Simulation summary

K2NaAgO2 (P-4m2); MACE-MPA-0 (machine-learned potential); enthalpy of mixing ΔH_mix from the P4/nmm end members KNaO and KAgO 1.140 meV per atom